Simulation summary

NiIn2 (Fm-3m), +2% biaxial strain in the (001) plane, other dimensions held / DFT (PBEsol) (remark: without LO-TO splitting) / highest optical phonon frequency at Γ: 165 1/cm
Na2MnSnI6 (R3) / DFT (r2SCAN) (remark: without LO-TO splitting) / highest optical phonon frequency at Γ: 147 1/cm
RbAlPH (P6$_3$mc, no. 186), +3% biaxial strain in the (0001) plane, other dimensions held / DFT-LDA (remark: without LO-TO splitting) / highest optical phonon frequency at Γ: 1646 1/cm
B20 RuGe, -1% uniaxial strain along [111] / BEEF-vdW (remark: without LO-TO splitting) / highest optical phonon frequency at Γ: 291 1/cm